Computed values

1. In-Ga-Zn oxide (amorphous, 2:1:3 metal atomic ratio), O atom (bonded to 1 In, 1 Ga and 1 Zn; to 2 In, 1 Ga and 1 Zn without the defect; 2.39 Å from the defect) at an O vacancy holding two H (charge 0; as two H on metals; the missing O was bonded to 4 In; nearest metals In at 2.2 Å, In at 2.3 Å, In at 2.4 Å, In at 2.8 Å and Zn at 3.0 Å): DFT-r2SCAN (remark: not checked against measurements; a learned potential made the glass; with the core hole its sign may differ) initial-state ΔBE(O 1s) vs. the O mean in the defect-free film -0.10 eV, initial-state contribution to the O 1s binding energy shift, referenced to the same atom with no defect present -0.06 eV